Computed values

HfTiZr₂O₈ (P4̄2m, #111) / PET-OMat-S (machine-learned potential) (remark: doubtful: the cell and its end members may not have kept one structure) / HfZrO₄–TiZrO₄ mixing energy (Pban endmembers as reference): -10.25 meV atom⁻¹